{"formula": "CaVO3", "sg": "Cmcm", "xc": "r²SCAN", "formation energy from the elements [eV per atom]": -3.0}
{"formula": "GeSi3O8", "sg": "P312", "case": "P312 order with 38% unlike pairs", "xc": "r²SCAN", "formation energy from the elements [eV per atom]": -2.7}
{"formula": "3R-GaSe", "xc": "PET-MAD-S 1.6 (machine-learned potential)", "remark": "doubtful: it includes the strain energy of another functional's geometry", "formation energy from the elements [eV per atom]": -0.7, "lab value": "GaSe (phase not stated): formation enthalpy = -161.2 kJ/mol"}
{"formula": "Ni4GeSi", "sg": "P-6m2", "xc": "r²SCAN", "remark": "doubtful: it includes the strain energy of another functional's geometry", "formation energy from the elements [eV per atom]": -0.4}
{"formula": "CoKSi3O8", "sg": "P-1", "xc": "PBE+U", "formation energy from the elements [eV per atom]": -2.8}
{"formula": "Fe16Zr6GeSi6", "sg": "Fm-3m", "xc": "PBE", "formation energy from the elements [eV per atom]": -0.5}
{"formula": "Sn2Co9Sr", "sg": "P4/mbm", "xc": "PBE", "formation energy from the elements [eV per atom]": 0.1}
{"formula": "MoSTe", "sg": "R3m", "xc": "optB88-vdW", "formation energy from the elements [eV per atom]": -0.6}
{"formula": "Ru2Ni", "sg": "I4/mmm", "xc": "PBEsol", "formation energy from the elements [eV per atom]": 0.1}
{"formula": "HfZrPb2O6", "sg": "Pmm2", "xc": "PBEsol", "formation energy from the elements [eV per atom]": -2.5}
{"formula": "CoGe", "sg": "Pm-3m", "xc": "PBEsol", "formation energy from the elements [eV per atom]": -0.1}
{"formula": "PbMn2LiF9", "sg": "C2/c", "xc": "PBE+U", "formation energy from the elements [eV per atom]": -2.8}
{"formula": "MgHg2Zn2O5", "sg": "C2/m", "xc": "AM05", "formation energy from the elements [eV per atom]": -1.2}
{"formula": "InSc4N5", "sg": "R-3m", "xc": "r²SCAN", "formation energy from the elements [eV per atom]": -1.7}
{"formula": "NaNbO3", "sg": "Pm-3m", "xc": "WC", "remark": "doubtful: it includes the strain energy of another functional's geometry", "formation energy from the elements [eV per atom]": -2.6, "lab value": "NaNbO3 (orthorhombic, Pbcm): formation enthalpy = -1287 kJ/mol, or -2.668 eV/atom (298 K)"}
{"formula": "AlPtMo6", "sg": "Pm-3", "xc": "PBE", "remark": "doubtful: it includes the strain energy of another functional's geometry", "formation energy from the elements [eV per atom]": -0.2}
{"formula": "Sn2PdAu2Sb", "sg": "P-4m2", "xc": "PBE", "formation energy from the elements [eV per atom]": -0.1}
{"formula": "InPbS", "sg": "R-3m", "xc": "MACE-MPA-0 (machine-learned potential)", "remark": "doubtful: it includes the strain energy of another functional's geometry", "formation energy from the elements [eV per atom]": -0.2}
{"formula": "Zn3Cs2N2S", "sg": "P6/mmm", "xc": "PBE", "formation energy from the elements [eV per atom]": -0.1}
{"formula": "cubic SnSrO3", "xc": "PBEsol", "formation energy from the elements [eV per atom]": -2.3}
{"formula": "YBaAs", "sg": "I4/mmm", "xc": "PBEsol", "remark": "doubtful: it includes the strain energy of another functional's geometry", "formation energy from the elements [eV per atom]": -0.8}
{"formula": "AlGaY2O6", "sg": "R3", "xc": "MACE-MPA-0 (machine-learned potential)", "formation energy from the elements [eV per atom]": -3.0}
{"formula": "Al2S3", "sg": "Cc", "xc": "PBEsol", "formation energy from the elements [eV per atom]": -1.1, "lab value": "Al2S3 (P61): formation enthalpy = -724 kJ/mol (single crystal, 298 K)"}
{"formula": "MgGeO2", "sg": "C2/m", "xc": "PBE", "formation energy from the elements [eV per atom]": -1.7}